First-principles data

amorphous InGaZnO4, O atom (bonded to 1 In, 1 Ga and 1 Zn; 2.96 Å from the defect) at interstitial H (charge -1; as a hydroxyl; nearest metals Zn at 2.1 Å, Ga at 2.4 Å, In at 2.5 Å, Zn at 2.6 Å and Zn at 2.7 Å)
functional: r2SCAN
remark: such values missed their lab check; a learned potential made the glass; metals trap two of the electrons, and in HSE06 such forms are almost never as stable as charge +1; includes a lasting rearrangement of the glass
quadrupole coupling C_Q of ¹⁷O: 6.01 MHz
field-gradient asymmetry η: 0.34

MeCHO adsorbed on α-cristobalite SiO2(101) with 4.9 single silanols per nm², not dissociated, surface concentration 0.61E14 cm-2
functional: RPBE-D3//r2SCAN+rVV10
remark: the same calculation in r2SCAN+rVV10 missed its lab check; at best metastable, as a reacted form is lower in r2SCAN+rVV10
adsorption energy (negative if bound): -0.59 eV